compound  space group  case  functional  remark  result
Fe2BiCl  -  sheet  DFT (PBEsol)  doubtful  density of states within about 0.2 eV of the Fermi energy 0.468 states/eV per atom; spin polarization near the Fermi level 16.68 %
orthorhombic Fe3MnNi2Pt2  Pmmm, no. 47  -  RPBE  -  density of states within about 0.2 eV of the Fermi energy 0.860 states/eV per atom; spin polarization near the Fermi level -45.84 %; maximum local spin moment 3.201 μB
hexagonal Ga2LaPt3  P6/mmm, no. 191  -  DFT (r2SCAN)  -  density of states within about 0.2 eV of the Fermi energy 0.325 states/eV per atom
NiAgSi4  P4/mmm  -  DFT (r2SCAN)  -  density of states within about 0.2 eV of the Fermi energy 0.338 states/eV per atom
trigonal AlAs2In  P-3m1, no. 164  external pressure of 3 GPa  DFT (r2SCAN)  -  density of states within about 0.2 eV of the Fermi energy 0.440 states/eV per atom
Re3SSe5  -  2D sheet  DFT (r2SCAN)  -  density of states within about 0.2 eV of the Fermi energy 0.437 states/eV per atom; spin polarization near the Fermi level 35.04 %; maximum local spin moment 0.645 μB
hexagonal NbP  P-6m2, no. 187  ε_biax = -1.5% in the (0001) plane  MS2  -  density of states within about 0.2 eV of the Fermi energy 0.177 states/eV per atom; Fermi velocity averaged over the Fermi surface 3.290 10⁵ m/s
orthorhombic HfMoN2  Pnnm, no. 58  -  DFT (PBE)  -  density of states within about 0.2 eV of the Fermi energy 0.429 states/eV per atom
Ag3NiAl4  R3  -  DFT (PBE)  -  density of states within about 0.2 eV of the Fermi energy 0.306 states/eV per atom
Hf4CN3  Pm-3m  -1% biaxial strain in the (001) plane  DFT (r2SCAN)  -  density of states within about 0.2 eV of the Fermi energy 0.254 states/eV per atom; strain energy 5.318 meV atom⁻¹; mean in-plane stress (negative in compression) -7.176 GPa
rhombohedral Ca2Hg3Si  R-3m, no. 166  -  DFT (LDA)  -  density of states within about 0.2 eV of the Fermi energy 0.513 states/eV per atom
tetragonal Ba2FeNbO6  P4/mmm, no. 123  -  DFT (PBEsol)  -  density of states within about 0.2 eV of the Fermi energy 0.255 states/eV per atom; spin polarization near the Fermi level -43.55 %; maximum local spin moment 3.302 μB; shear modulus (VRH average) 89.99 GPa; polycrystalline Young's modulus (Hill) 222.8 GPa; elastic stiffness constant C11 308.7 GPa
V2SSe2  P-3m1  at 0.5 GPa  PBE+D3(BJ)  -  density of states within about 0.2 eV of the Fermi energy 0.634 states/eV per atom; spin polarization near the Fermi level 92.04 %; maximum local spin moment 1.872 μB
cubic BiPb  Pm-3m, no. 221  -  DFT (PBE)  -  density of states within about 0.2 eV of the Fermi energy 0.623 states/eV per atom; Fermi velocity averaged over the Fermi surface 11.03 10⁵ m/s; relative energy E_rel (reference: C2/m structure) -41.42 meV atom⁻¹
orthorhombic CdLa2Sn  Amm2, no. 38  -  DFT (r2SCAN)  -  density of states within about 0.2 eV of the Fermi energy 1.158 states/eV per atom; Fermi velocity averaged over the Fermi surface 1.860 10⁵ m/s
layered perovskite Sr2MoO4  I4/mmm  +0.8% biaxial strain in the (100) plane  DFT (PBEsol)  -  density of states within about 0.2 eV of the Fermi energy 0.353 states/eV per atom; strain energy 1.715 meV atom⁻¹; mean in-plane stress (negative in compression) 2.501 GPa